When a free-standing (100) film of 6 cation layers cut from monoclinic (P21/c) HfO2 (with 1 HF taken up on each face per 27 Å² cell) is calculated with r²SCAN+rVV10 (remark: not checked against measurements), the effective coordination number (ECN) in cation layer 1 from the surface, top and bottom averaged is 5.8, the effective coordination number (ECN) in cation layer 2 from the surface, top and bottom averaged is 6.7 and the effective coordination number (ECN) in cation layer 3 from the surface, top and bottom averaged is 6.8.
We ran r²SCAN+rVV10 on a t-ZrO2 (112) slab in vacuum (P42/nmc, 7 cation layers) (hkl relative to a 3.6 Å × 3.6 Å × 5.2 Å cell, unpassivated) (remark: not checked against measurements) and found that its effective coordination number (ECN) in cation layer 1 from the surface, top and bottom averaged is 5.2, its effective coordination number (ECN) in cation layer 2 from the surface, top and bottom averaged is 6.1, its effective coordination number (ECN) in cation layer 3 from the surface, top and bottom averaged is 7.4 and its effective coordination number (ECN) in cation layer 4 from the surface, top and bottom averaged is 6.0.
When a free-standing (100) film of 7 cation layers cut from tetragonal (P42/nmc) Hf0.5Zr0.5O2 (indexed on a 3.6 × 3.6 × 5.2 Å cell, Hf and Zr in alternate planes, bare) is calculated with r²SCAN+rVV10 (remark: not checked against measurements; the film left that phase as it relaxed, and what it became depends on the search), the effective coordination number (ECN) in cation layer 1 from the surface, top and bottom averaged is 5.7, the effective coordination number (ECN) in cation layer 2 from the surface, top and bottom averaged is 6.7, the effective coordination number (ECN) in cation layer 3 from the surface, top and bottom averaged is 6.0 and the effective coordination number (ECN) in cation layer 4 from the surface, top and bottom averaged is 7.3.